amorphous InGaZnO4 of low density (5.53 g/cm³), O atom (bonded to 1 In, 2 Ga and 1 Zn; 3.94 Å from the defect) at an O vacancy (charge +2; the missing O was bonded to 2 In and 1 Zn; nearest metals In at 2.2 Å, In at 2.4 Å, Zn at 2.6 Å, Zn at 3.7 Å and Zn at 3.7 Å) / r²SCAN (remark: not checked against measurements; a learned potential made the glass; without the cell's charged background, about 0.2 eV higher per unit of positive charge; with the core hole its sign may differ) / initial-state oxygen 1s core-electron binding energy minus its mean value in the film without defects 0.14 eV / initial-state O 1s core-level shift (CLS) from the same atom's binding energy in the pristine structure 0.20 eV